{"formula": "OH-terminated amorphous SiO2 (4.1 OH nm⁻²)", "case": "band of the antisymmetric C-H stretch of CH3 bonded to Si (4 modes per cell) at the reacting site after the step O-H* + SiMe3(OMe) → O-SiMe2(OMe)* + CH4, in-plane cell area of 1.5 nm²", "xc": "rev-vdW-DF2", "remark": "such values missed their lab check in r2SCAN+rVV10; one small patch, and a learned potential made the glass; the product may have lower forms", "intensity-weighted mean harmonic frequency [cm^-1]": 3025}
{"formula": "ferroelectric orthorhombic HfO2", "case": "zirconium–hydrogen complex (Zr_Hf–H_i), charge -1, C1 symmetry, local vibrational mode: the 2nd highest of 3", "xc": "r²SCAN", "harm. freq. [cm^-1]": 1345, "ω_harm (defect H → D) [cm^-1]": 970}
{"formula": "alpha-Al2O3", "sg": "R-3c", "case": "C on Al's site next to Y on Al's site, charge -1, C1 symmetry, local vibrational mode: the highest of 2 found about its light atoms", "xc": "r²SCAN", "remark": "its lab check passed, but had no case like this; the structure may be metastable in r2SCAN", "harm. freq. [cm^-1]": 1012, "harmonic frequency with ¹³C substituted for ¹²C at the defect C atom [cm^-1]": 984, "¹⁸O-labelled mode wavenumber in the harmonic approximation (label replacing one ¹⁶O at 1.46 Å from the C of the defect) [cm^-1]": 1006}
{"formula": "H/Si(110) (H-capped everywhere but the reacting site)", "case": "band of the rock of BH2 bonded to two Ge (mixed with the twist of BH2 bonded to two Ge; one mode per cell) at the reacting site after the step B2H6(g) → BH3* + BH3(g) (at two bonded surface atoms (bare Ge and bare Ge)), in-plane cell area of 1.3 nm²", "xc": "r2SCAN+rVV10", "remark": "the product may have lower forms", "harm. freq. [cm^-1]": 629, "harmonic freq. (deuterated, H → D) [cm^-1]": 476}
{"formula": "bare (111)-oriented Rh", "case": "gain peak (mostly the antisymmetric deformation of CH3 bonded to N) in the infrared difference spectrum (after less before, reacting groups only, field normal to the surface, 20 cm-1 line width) of the step SiMe3(NMe2) → SiMe3* + NMe2*, in-plane cell area of 1.0 nm²", "xc": "r2SCAN+rVV10", "remark": "such values missed their lab check in r2SCAN+rVV10; the product may have lower forms", "harm. freq. [cm^-1]": 1473}
{"formula": "Mo(110) with 0.5 ML O in threefold hollows, (2×1)", "case": "band of the in-plane vibration of H bonded to three Mo (the lower in wavenumber of 2 such; one mode per cell) at the reacting site after the step H2S → SH* + H* (H2S dissociates at a bond to H), in-plane cell area of 1.1 nm²", "xc": "r2SCAN+rVV10", "remark": "such values missed their lab check in r2SCAN+rVV10; the product may have lower forms", "harm. freq. [cm^-1]": 696, "harmonic freq. (deuterated, H → D) [cm^-1]": 493}
{"formula": "β-Si3N4", "case": "boron–phosphorus complex (B_Si–P_Si), charge +1, C1 symmetry, local vibrational mode: the highest of 2 found about its light atoms, in a phonon gap", "xc": "r²SCAN", "remark": "its lab check passed, but had no case like this; the defect has a further local mode, which wasn't calculated", "harm. freq. [cm^-1]": 818, "ω_harm (84-site cell, 1 k-point) [cm^-1]": 809}
{"formula": "bare (111)-oriented Ir", "case": "band of the antisymmetric deformation of CH3 bonded to Pt (mixed with the antisymmetric deformation of CH3 bonded to C; antisymmetric deformation of CH3 bonded to Ir; 5 modes per cell) at the reacting site after the step Pt(MeCp)Me3 → Pt(MeCp)Me2* + Me*, in-plane cell area of 1.0 nm²", "xc": "rev-vdW-DF2", "remark": "such values missed their lab check in r2SCAN+rVV10; other bonds also changed, which the equation doesn't show; the product may have lower forms", "intensity-weighted mean harmonic frequency [cm^-1]": 1404}
{"formula": "wurtzite GaN", "sg": "P63mc", "case": "In on Ga's site next to interstitial Be, charge +2, Cs symmetry, local vibrational mode: the 3rd highest of 5, in a phonon gap", "xc": "PBEsol at r2SCAN's lattice", "remark": "its lab check passed, but had no case like this", "harm. freq. [cm^-1]": 472}
{"formula": "OH-terminated amorphous InGaZnO4 (6.9 OH nm⁻²)", "case": "band of the O-H stretch of hydrogen-bonded OH bonded to Ga and In (one mode per cell) at the reacting site before the step O-H* + O-SiH2(NHtBu)* → (O)2SiH2* + tBuNH2 (earlier: SiH2(NHtBu)2 binds at O-H and loses NHtBu as tBuNH2), in-plane cell area of 1.2 nm²", "xc": "GGA-PBEsol", "remark": "such values missed their lab check in r2SCAN+rVV10; one small patch, and a learned potential made the glass", "harm. freq. [cm^-1]": 2741}
{"formula": "tungstenite (WS2)", "sg": "P63/mmc", "case": "carbon–carbon complex (C_S–C_S), 2H polytype, at the measured lattice, charge 0, D3h symmetry, local vibrational mode: the 5th highest of 5, mostly of atoms other than the defect's C and C, in a phonon gap", "xc": "r²SCAN", "remark": "its lab check passed, but had no case like this", "harm. freq. [cm^-1]": 210, "ω_harm (both defect ¹²C → ¹³C) [cm^-1]": 210}
{"formula": "4H-SiC", "sg": "P63mc", "case": "B on C's site next to Cl on C's site, 4H polytype, charge -2, C1 symmetry, local vibrational mode: the only one, mainly a stretch of Si-B", "xc": "r²SCAN", "remark": "may lie within the host's longitudinal optical band", "harm. freq. [cm^-1]": 972, "harmonic local-mode frequency with boron-10 substituted for the defect's boron-11 atom [cm^-1]": 1004, "ω_harm (²⁸Si → ³⁰Si at one Si 1.86 Å from defect B) [cm^-1]": 968}
{"formula": "bixbyite In2O3", "sg": "Ia-3", "case": "nitrogen–zinc complex (N_O–Zn_In), charge +3, C1 symmetry, local vibrational mode: the 3rd highest of 3", "xc": "PBEsol at r2SCAN's lattice", "remark": "its lab check passed, but had no case like this", "harm. freq. [cm^-1]": 659}